Computed values

[GGA-PBEsol] Σ3 (55-7)//(-1-13) asymmetric [1-10] tilt grain boundary in cubic diamond C (remark: not checked against measurements; a lower structure may exist; may depend on the cell's size): work of separation, W_sep = 8.74 J/m2
[r²SCAN] interstitial H in a stack of orthorhombic Hf0.5Zr0.5O2 between TiN(111) electrodes, 1.8 Å from the electrode's outer plane at interface 1, 6.3×10¹³ per cm² (remark: one site in one model): Bader charge transfer from defect to electrode, in electrons gained by the electrode = 0.17, nearest-neighbor distance of the H atom, to Ti = 1.82 Å, Bader charge of the H atom = -0.68 e